Calculations on Sb substituting for Te (site 2 of 4) in Pb5SnTe6 in P2/m (1 in 12) with HSE06 (remark: doubtful: it includes the strain energy of another functional's geometry) yield a substitutional energy of 1.35 eV.

With HSE06, we obtain for the ilmenite-type ZnSnO3 (10-11) surface (film 17.5 angstroms in thickness) a conduction band minimum below the vacuum level of 4.86 eV.

Calculations on mercury at the sodium position in NaAgF2 in R-3m (1 out of 7) with PBEsol yield a calculated largest Eg near the Fermi energy of 1.015 eV and a calculated energy separation between the highest filled and lowest empty states of 0.000 eV.

With evGW0@PBEsol, we obtain for SrS3 in P-421m a calculated Eg (direct) of 2.889 eV.

Calculations on sodium at the aluminum position in RuAl2 in Fddd (6.25% Na-doped) with r2SCAN yield a cell length a of 4.706 Å, a b of 7.977 Å, a cell parameter along the c axis of 8.922 Å, an average distance from the impurity site to the 10 nearest atoms of 2.719 Å and a relative change in volume per atom of 1.535 %.

With PBEsol, we obtain for RbKBrI in P4/mmm a volume per atom of 42.1 Å³ per atom.

With r2SCAN, we obtain for a neutral lithium vacancy in LiCNS in Pnma (32 atoms per supercell) an avg. 1NN radial relaxation around the defect (+ outward, − inward) of 0.238 Å and a maximum change in position of a host atom of 0.275 Å.

Calculations on a neutral vanadium vacancy (next to 2 C and 4 N) in Ti4V3C2N5 in P-1 (28 atoms per supercell) with r2SCAN yield an avg. 1NN radial relaxation around the defect (+ outward, − inward) of 0.063 Å and a maximum change in position of a host atom of 0.143 Å.

With SevenNet-l3i5 (machine-learned potential), we obtain for zinc at the aluminum position in antiperovskite Ce3AlC (1 out of 8) a substitutional energy of 0.45 eV.

With r2SCAN+rVV10, we obtain for the L12 Mn3Sb (1 1 1) surface (film 4.3 angstroms in thickness) (remark: doubtful) a total magnetic moment per atom of 3.11 μB per atom.

Calculations on the Hf4VN4 (1 0 0) surface in I4/m (film 10.3 angstroms in thickness) with HSE06 yield an electronic DOS in a window of about ±0.2 eV centered on the Fermi energy of 0.288 states/eV per atom.

Calculations on the SrLaAgSTe2 (0 1 0) surface in Cmcm (film 21.6 angstroms in thickness) with PBEsol yield a conduction band minimum below the vacuum level of 2.76 eV.

With PET-OMAD-S (machine-learned potential), we obtain for Au2Pd3Sn2 in C2/m (remark: without LO-TO splitting) an ω_max(Γ) of 183 cm⁻¹.

Calculations on the B2 TiRu (1 1 0) surface in Pm-3m (film 6.5 angstroms in thickness) with PBEsol yield an electron work function of 4.66 eV.

Calculations on the ZrTi2VN4 (11-20) surface in R-3m (film 7.5 angstroms in thickness) with r2SCAN yield an electronic DOS in a window of about ±0.2 eV centered on the Fermi energy of 0.564 states/eV per atom.

Calculations on a sheet of MgPb2I6 in C2/m (3 layers) with vdW-DF-C09 yield a conduction band minimum below the vacuum level of 3.66 eV.

With SevenNet-0 (machine-learned potential), we obtain for oxygen at the nitrogen position (site 4 of 6) in Sc2In3AlN6 in Pmm2 (1 out of 12) a substitutional energy of -2.15 eV.

Calculations on HfSnSe2Te2 in C2/m with r2SCAN yield an electronic DOS in a window of about ±0.2 eV centered on the Fermi energy of 0.387 states/eV per atom.

Calculations on the (11-20) surface of In5NP2Sb2 in R3m (4.2 Å film) with HSE06 yield a conduction band minimum below the vacuum level of 3.47 eV.

With r2SCAN+D3(BJ), we obtain for the Ba3MoO6 (0 1 0) surface in C2/m (film 12.1 angstroms in thickness) (remark: doubtful: the cells may differ in a second way, such as a distortion that only some of them made, so their differences needn't come from the stated change) a conduction band minimum below the vacuum level of 2.01 eV.

Calculations on tin at the aluminum position (site 2 of 3) in La2PtCu3Al4 in C222 (1 out of 12) with r2SCAN+rVV10 yield an electronic DOS in a window of about ±0.4 eV centered on the Fermi energy of 0.567 states/eV per atom.

Calculations on Sc4Ga2AlBN8 in P1 with PBEsol yield a volume per atom of 10.7 Å³ per atom.

Calculations on germanium at the carbon position in LaPt2B2C in I4/mmm (1 out of 5) with HSE06 yield a substitutional energy of 2.43 eV.

With HSEsol+SOC, we obtain for the (11-20) surface of RbLi2InCl6 in R-3 (6.4 Å film) a calculated energy gap of 4.69 eV.

Calculations on the (111) surface of CrIr3 in Pm-3m (4.4 Å film) with PBEsol+DMFT yield a calculated energy gap of 0.00 eV.

With vdW-DF2, we obtain for indium at the scandium position in Sc2BiSe in R-3m (1 out of 14) an electronic DOS in a window of about ±0.4 eV centered on the Fermi energy of 0.527 states/eV per atom.

Calculations on Pt2Au in P-3m1 with PBEsol yield an E_f of 0.04 eV atom⁻¹.

Calculations on sodium at the calcium position in Ca4AlSn3 in C2/c (1 out of 16) with HSE12 (remark: doubtful) yield an electronic DOS in a window of about ±0.4 eV centered on the Fermi energy of 0.132 states/eV per atom.

With r2SCAN, we obtain for MoGe5N8 in Pm (intermediate defect pair) a calculated energy separation between the highest filled and lowest empty states of 0.000 eV.

Calculations on rhodium at the indium position in hexagonal InGaO3 (1 out of 6) with DD-PBE0 yield a calculated largest Eg near the Fermi energy of 2.812 eV and a calculated energy separation between the highest filled and lowest empty states of 2.812 eV. In experiments on undoped InGaO3 (β-Ga2O3 type, C2/m), the band gap is 3.3 eV (approximate).

With PBEsol, we obtain for magnesium at the nickel position (4-fold site) in CuNi5Te8 in I-4m2 (1 out of 10) an electronic DOS in a window of about ±0.4 eV centered on the Fermi energy of 0.618 states/eV per atom.

With BEEF-vdW, we obtain for the (010) surface of La2WN4 in Fddd (13.3 Å film) a conduction band minimum below the vacuum level of 3.29 eV.